MoOCl4 on non-crystalline SiO2 with 4.1 F per nm² (coverage 0.69 per nm², reacted: split into MoOCl3 (on O) and Cl (on Si), 1 Mo-Cl bond opened) was studied in r²SCAN+rVV10 (remark: not checked against measurements; one small patch, and a learned potential made the glass; the surface is metastable, as it has a lower form; other products may be lower), where its adsorption energy with surface reaction, referenced to the gas-phase molecule (exothermic negative) equals -0.93 eV.

F⁻ formation from gas-phase SiH2F2⁻ by neutral loss of SiH2F was studied in ωB97M-V//ωB97X-D3(BJ) (remark: not checked against measurements; the ion is at best metastable), where its dissociation energy D_0 equals 2.66 eV.

Within r²SCAN+rVV10, pivalic acid adsorbed on bare copper(111) (slab cell with a surface area of 0.88 nm²) is found to have a change in the cell's dipole moment on adsorption (positive if its positive end points outward) of 0.51 e Å, a work-function shift on adsorption of -1.03 eV, a ZPE correction to the adsorption energy of -0.01 eV and a harmonic-limit adsorption entropy at 250 °C, 1 bar of -167 J/(mol K).

Within r²SCAN-D4//ωB97X-D3(BJ), the gas-phase dissociative electron attachment e⁻ + Ag(Me-amd) → Ag + Me-amd⁻ (Me-amd: N,N'-dimethylacetamidinato) (remark: not checked against measurements) is found to have a thermochemical threshold E_th(0 K) of 0.21 eV.